Calculated properties

According to r2SCAN, a near-interface V_Ga-H defect in a pseudomorphic Al₀.₂₅Ga₀.₇₅N/GaN(0001) heterostructure (4.2 Å into the Al0.25Ga0.75N from interface 1, the Ga face, (0001), of GaN against Al0.25Ga0.75N) (remark: one site in one model; a broken-symmetry spin state; not checked against measurements) has a H binding energy at fixed charge state q = +1 (free-atom reference, positive = bound) of 4.75 eV.

According to ωB97X-D3(BJ), gaseous WO2(OtBu)2⁻ (doublet, anion of: bis(tert-butoxo)dioxotungsten) has a zero-point vibrational energy of 7.002 eV.

According to LDA, Sc- and W-codoped o-HfO₂ (Pca2₁), Sc at 6.25% and W at 3.12% of the cation sublattice (stress-free, one quasi-random Hf29Sc2WO64 cell, lowest unconstrained path found for polarization reversal in 32 formula units) (remark: not checked against measurements) has an activation barrier for ferroelectric switching of 56.7 meV per formula unit.

At the PBE0-D3(BJ)//ωB97X-D3(BJ) level, the gas-phase ion-pair formation e⁻ + GeH3(hmds) → GeH2(hmds)⁺ + H⁻ + e⁻ (hmds: bis(trimethylsilyl)amido) (remark: not checked against measurements) shows a 0 K thermochemical threshold energy of 8.98 eV.

According to transition-state theory on r2SCAN+rVV10, the reaction W(CO)6 → W(CO)5* + CO (neutral ligand's displacement) on (0001)-oriented α-Al₂O₃ with a hydroxylated surface, 15.3 bridge-bonded OH per nm² (1.37 nm² cell) (remark: not checked against measurements; a lower path may exist) has a log10(rate/s⁻¹) per free site from the gas at 1 Torr, 100 °C of -15.5, a log10(rate/s⁻¹) per free site from the gas at 1 Torr, 200 °C of -12.0, a log10(rate/s⁻¹) per free site from the gas at 1 Torr, 300 °C of -9.7, a log10(rate/s⁻¹) per free site from the gas at 1 Torr, 400 °C of -8.0, a lg(k/s⁻¹), adsorbed state → TS, at 100 °C of -8.7 and a lg(k/s⁻¹), adsorbed state → TS, at 200 °C of -4.1.

At the r2SCAN level, an O atom (neighbours Zn at 1.95 Å (which has 5 O), In at 2.04 Å (5 O), In at 2.10 Å (4 O); 2.86 Å from the defect) at an O vacancy holding one H (charge 0; as H on metal; the missing O was bonded to 2 In and 1 Zn; nearest metals Zn at 1.8 Å, In at 2.2 Å, In at 2.3 Å, Zn at 2.9 Å and Ga at 3.5 Å) in amorphous In-Ga-Zn oxide (In:Ga:Zn = 2:1:2) (remark: a learned potential made the glass; it may ionize in a larger cell; this form is never the stable one in HSE06) shows a site-projected s spin magnetisation (PAW sphere) of 0.007 electrons and a p contribution to the atom's net spin in its projector augmented-wave (PAW) sphere of 0.077 electrons.

According to HSE06-D3//r2SCAN+rVV10, CHF₃ on GaN(0001) where each top Ga atom carries either NH₂ (three in four) or NH₃ (one in four) (coverage 0.95 per nm², intact) (remark: not checked against measurements; the slab has an unscreened polarization field) has an electronic adsorption energy ΔE_ads, exothermic negative of -0.21 eV.

At the r2SCAN level, InGaZnO₄ (R3m) doped with tungsten to 7.7×10²⁰ atoms/cm³ (6.25% of the gallium sites) (crystal with Ga and Zn in separate layers, periodic array of neutral dopants, at the undoped r2SCAN lattice, site symmetry 3m, no spin-orbit coupling) (remark: not checked against measurements; another form is close in energy, and other methods may prefer it) shows a centroid of the minority-spin W d resonance in the conduction band, measured from the valence band maximum of 4.42 eV, an E − E_V at the bottom of the minority-spin W d conduction-band level of 4.23 eV, an upper edge of the minority-spin W d resonance in the conduction band relative to the VBM of 4.66 eV, a minority-spin W d-level occupancy in the CB of 0.0 % and a W weight of the minority-spin W d level in the CB of 54 %.

According to r2SCAN, an O atom (bonded to 2 In and 2 Zn; 3.02 Å from the defect) at two interstitial H from a split H2 (charge 0; as one H on metal and a hydroxyl; the metals nearest to either H are Zn at 1.6 Å, Zn at 2.4 Å, In at 2.5 Å, Zn at 2.6 Å and In at 2.7 Å) in a-InZnO (In:Zn = 2:1) (remark: not checked against measurements; a learned potential made the glass; with the core hole its sign may differ) has an O 1s binding energy shift without final-state effects, relative to the O average in the defect-free film of 0.20 eV and an initial-state O 1s core-level binding energy shift relative to the same atom in the defect-free structure of 0.00 eV.

At the HSE06 on r2SCAN geometries level, an O atom (bonded to 1 In and 2 Ga; 3.43 Å from the defect) at an O vacancy holding one H (charge +1; as H on metal; the missing O was bonded to 3 Ga; nearest metals Ga at 1.8 Å, Ga at 2.0 Å, Ga at 2.5 Å, Ga at 3.4 Å and In at 3.6 Å) in amorphous In-Ga-Zn oxide (In:Ga:Zn = 1:4:1) (remark: such values missed their lab check; a learned potential made the glass) shows an electric quadrupole coupling constant C_Q of the O-17 nucleus of 4.03 MHz.

According to r2SCAN, a vanadium atom occupying a Ga lattice site in GaP (in its lowest form at each charge) (remark: not checked against measurements) has a principal value of the isotropic elastic dipole tensor, P, for q = 0 (positive = expansive) of 1.0 eV.

At the HSE06 on r2SCAN geometries level, InAs (F-43m) (under a constant hydrostatic pressure of 4 GPa, in shear on (111) along [11-2], other stresses relaxed, stress and strain counted from the hydrostatic state) (remark: not checked against measurements) shows a theoretical strength in shear τ_th (estimated at the strain of the r²SCAN stress peak) of 3.43 GPa.

According to r2SCAN on r2SCAN+rVV10 geometries, reacted Cl2 (split into Cl (on Ge) and Cl (with no bond to the surface)) on Ge(100)(2×1) with 0.5 ML OH and 0.5 ML H paired on each dimer, with OH confined to one side of the row (coverage 0.78 per nm²) (remark: other products may be lower) has a ΔVL on adsorption with respect to the adsorbate-free substrate of 0.46 eV.

At the RPBE//rev-vdW-DF2 level, Al(CH₃)₃* → Al(CH₃)₂* + CH₃* on F-precovered, Al-terminated RuAl(100) (13.0 F/nm²) (1.07 nm² cell) (remark: the surface itself rearranges; the layer rearranges into a higher form than its reference, and a lower one may exist; any barrier to entering the layer is left out; an earlier saddle may be higher) shows a TS energy vs. gas-phase reactant of 0.31 eV.

According to DD-RSH-CAM, Pt in an interstitial position in MgAl₂O₄ spinel (remark: a lower state may be missing; spin-orbit coupling matters here, and is left out; less sure for a partly filled d or f shell; a charge may not be stable; an unsure finite-size correction; the carriers may be the host's own; the host's gap may be too wide; the guest may have taken a host atom's site; this method missed its lab check) has a transition level ε(5+/4+) measured from the VBM of 0.19 eV and a transition level ε(5+/4+) measured down from the CBM of 9.04 eV.

At the rev-vdW-DF2 level, CCHCHC adsorbed on the Si-terminated (10-11) surface of hexagonal MoSi₂ shows a shortest C–Si bond length between adsorbate and surface of 1.83 angstrom, a shortest C–Mo bond length between adsorbate and surface of 2.25 angstrom, a maximum C-C bond length within the adsorbate of 1.46 angstrom and an internal C-H bond length of the adsorbate of 1.09 angstrom.

At the ωB97X-D3(BJ) level, the gas-phase protolysis Rh(EtCp)(cod) + HCl → Rh(cod)Cl + EtCpH (EtCpH: 1-ethylcyclopentadiene, cod: 1,5-cyclooctadiene) shows a r_Rh–Cl (new bond in product 1) of 2.27 angstrom, a first-product Mayer bond order for the newly created Rh–Cl bond of 0.83, a Hirshfeld charge of Rh in the first product of 0.36 e, a new H–C bond length in the second product of 1.11 angstrom and a Mayer bond order between the newly bonded H and C atoms in the second product of 0.92.

At the HSE06 (partly with r2SCAN force constants) + T-matrix and Boltzmann transport level, a P atom occupying a N lattice site in β-Si₃N₄ (P6₃/m) (6h N site, charge -2, P relaxed off the site, no free-carrier scattering, 1e20 defects/cm³, averaged over directions) (remark: the same calculation in r2SCAN missed its lab check on dopants that give free carriers; the defect's scattering is probably a little low; this method makes the pure crystal's conductivity far too high) shows a lattice thermal conductivity at 300 K with a boundary scattering length of 20 nm of 15.6 W/m·K, a lattice thermal conductivity at 300 K with a boundary scattering length of 100 nm of 27.9 W/m·K and a lattice thermal conductivity at 300 K with a boundary scattering length of 1000 nm of 48.8 W/m·K.

At the harmonic transition-state theory on rev-vdW-DF2 level, the reaction IrCp(CO)2* → Ir(CO)2* + (Cp)* on Ir(111) precovered with 7.4 O per nm² (1.61 nm² cell) (remark: this method missed its lab check on clean surfaces' barriers; the barrier may be far too high, as the path may not begin at the reactant's lowest pose; DFT didn't follow the whole path; may be too fast, as any rise to the separated fragments isn't counted) shows a log₁₀ of the forward rate constant k_f (s⁻¹) at 200 °C of 0.7, a log₁₀ of the forward rate constant k_f (s⁻¹) at 300 °C of 2.8, a log₁₀ of the forward rate constant k_f (s⁻¹) at 400 °C of 4.3 and a log10 γ (reaction probability per gas-phase collision with the surface, no blocking by the layer, 300 °C) of 0.0.

At the r2SCAN level, the recoil ejection of O from the surface of rearranged form of bare monoclinic ZrO2(001) (kick along the outward normal to the O atom, which has 2 O-Zr bonds to the surface and is outermost, 1.07 nm² cell at 0 K) (remark: not checked against measurements) shows a single-point removal energy of neutral O with no geometry optimization of 9.36 eV.

According to r2SCAN+rVV10, the band of the O-H stretch of hydrogen-bonded OH bonded to Ge (mixed with the O-H stretch of hydrogen-bonded OH bonded to Si; the lower in wavenumber of 2 such; one mode per cell) at the reacting site before the step Ge-O-H* + Hf(NMe2)4 → Ge-O-Hf(NMe2)3* + HNMe2 (earlier: GeCl4 binds at O-H and loses Cl as HCl, then H2O replaces the grafted group's Cl with OH, releasing HCl (three times)) on α-cristobalite SiO₂(101) surface with 4.9 single silanol groups per nm² (1.6 nm² cell) has a bond length averaged over the stretching bonds of 0.984 angstrom, a Cartesian interatomic force constant along the bond of 39.5 eV/Å² and a H···O H-bond distance of 1.74 angstrom.

According to r2SCAN with semicore states, an In atom (bonded to 4 O at 2.01 to 2.08 Å) in non-crystalline In–Ga–Zn oxide with [In]:[Ga]:[Zn] = 3:1:1 (defect-free, quenched sample 5) (remark: such values missed their lab check, which had only other elements; a learned potential made the glass) has a ¹¹⁵In NQCC (C_Q) of 279 MHz.

At the RPBE//rev-vdW-DF2 level, the reaction Ti(N(CH3)2)2Cl2* → Ti(N(CH3)2)Cl2* + N(CH3)2* on Al-terminated γ-TiAl(110) precovered with 6.6 H per nm² (1.37 nm² cell) (remark: counts from the reactant's rearranged layer) shows a TS energy vs. gas-phase reactant of 0.05 eV and a transition-state energy relative to that on the clean surface, both referenced to the gas phase of -0.08 eV.

At the HSE06 level, a substitutional Au impurity next to Fe in an interstitial position in Si (charge 0, spin 3/2, about Cs symmetry, nucleus: Si with 4 Si at 2.34 to 2.40 Å and 1 Fe at 2.61 Å, 2.61 Å from the atom with the most spin) (remark: the isotropic part lacks core polarization) shows a ²⁹Si isotropic hyperfine coupling constant of -7.38 MHz and an anisotropic part b of the silicon-29 hyperfine interaction (where A∥ = a + 2b) of 0.58 MHz.

At the PBEsol level, a Sb atom occupying a Zn lattice site in ZnInGaO₄ (R3m) (ordered model, charge +2, 1 unpaired electron) (remark: its small supercell probably lowers the symmetry) shows an on-site spring constant k_min of antimony in the most compliant direction of 23.3 eV/Å², a middle eigenvalue of the on-site force-constant matrix of Sb of 25.3 eV/Å² and an on-site force constant of Sb along the stiffest direction of 25.6 eV/Å².

According to r2SCAN+rVV10 with PBEsol's Born charges and ε∞, perovskite CaTiO3 with 1 In for Ti and 1 F for O in 8 formula units (lowest arrangement found, stress-free, space group P1, pseudocubic axes a ≤ b ≤ c, single domain at 0 K and fixed strain) (remark: this method missed its lab check; functionals disagree on how polar it is; the cell is polar, so this may be a frozen ferroelectric's response; r2SCAN+rVV10 overestimates undoped CaTiO3's permittivity) has a lowest eigenvalue of ε(0) of 81.6, an intermediate principal static dielectric constant of 113 and a largest eigenvalue of the static dielectric tensor of 152.

According to rev-vdW-DF2, a heterobilayer with WS₂ on top of polar CuGaP₂Se₆ (2×2 on 1×1 cells, the polar layer strained to fit, the polar layer's dipole away from WS2, which lies on its side without the Cu) (remark: not checked against measurements; sensitive to the choice of valence shells) has a binding energy per area between adjacent layers of 17.34 meV Å⁻² and a vdW gap d_vdW (atomic plane to atomic plane) of 3.360 angstrom.

According to r2SCAN+rVV10, antipolar orthorhombic Pbca ZrO₂ with a titanium cation fraction of 12.5% (clamped to the polar phase's (001) plane at 0% biaxial strain, in its own lowest orientation, one quasi-random Zr28Ti4O64 cell) has a mean Ti charge state from Bader partitioning, positive for electron loss of 2.36 e, a mean Zr charge state from Bader partitioning, positive for electron loss of 2.69 e and a mean O charge state from Bader partitioning, positive for electron loss of -1.32 e.

According to HSE06, a vanadium atom occupying a B lattice site in Al₇BN₈ (Cm) (an ordered alloy) (remark: this method missed its lab check on levels) has a ZPL position for electron capture by a center of charge +1 of 3.17 eV, an E_rel (e⁻ capture at q = +1) of 0.87 eV, an average phonon energy for electron capture in charge state +1 of 94 meV, a HR factor S, lower limit (e⁻ capture, charge state +1) of 9.2, a classical barrier for nonradiative electron capture in the +1 charge state of 1.51 eV and an emission maximum assuming radiative electron capture by a center of charge +1 of 2.30 eV.

According to r2SCAN, F hopping between interstitial positions in MoP (P-6m2) (at the highest saddle for diffusion in three dimensions, F next to 1 P and 1 Mo) has a Bader charge on F of -0.89 e and a Bader atomic volume of fluorine of 8.0 Å3.

According to HSE06, a B atom occupying a Be lattice site in wurtzite BeO (net spin 0 μB at charge -3 and 1 μB at charge -4, in a metastable form at charge -4) (remark: the same atoms are lower as another defect; an unsure charge correction; one vibration describes it poorly; such values missed their lab check) has a Huang–Rhys factor on the q = -3 potential energy surface, starting from the q = -4 structure of 31, an effective phonon frequency ħΩ for charge state -3 in the -3/-4 configuration coordinate diagram of 66 meV, a Huang–Rhys factor on the q = -4 potential energy surface, starting from the q = -3 structure of 32, an effective phonon frequency ħΩ for charge state -4 in the -3/-4 configuration coordinate diagram of 53 meV and a full width at half maximum of the emission band at 0 K for hole capture at charge -4 of 0.75 eV.

According to DD-RSH-CAM, a Ta atom occupying a Sc lattice site in cubic Sc₂O₃ (on the 24d site with 6 O neighbours at a mean 2.12 Å) (remark: spin-orbit coupling matters here, and is left out; less sure for a partly filled d or f shell; the host's gap may be too wide) has a transition level ε(2+/1+) measured from the VBM of 5.46 eV, a transition level ε(2+/1+) measured down from the CBM of 1.82 eV, a transition level ε(1+/0) measured from the VBM of 5.76 eV, a transition level ε(1+/0) measured down from the CBM of 1.51 eV, a transition level ε(0/1-) measured from the VBM of 6.01 eV and a transition level ε(0/1-) measured down from the CBM of 1.27 eV.